Simulation summary

Formula & Space group & Functional & Result \\
\hline
LaMgSb2 & P4/nmm & r²SCAN+rVV10 & absorption cross section per unit volume of a small sphere in water from 400 to 700 nm 11 μm²/μm³; absorption cross section per unit volume of a small sphere in water from 700 to 1350 nm 7.8 μm²/μm³ \\
orthorhombic lanthanum zinc silicide (La3Zn2Si2) & Immm & r2SCAN & elastic modulus c11 140 GPa; elastic modulus c12 34.7 GPa; elastic modulus c13 37.6 GPa; elastic modulus c22 110 GPa; elastic modulus c23 41.6 GPa; elastic modulus c33 116 GPa \\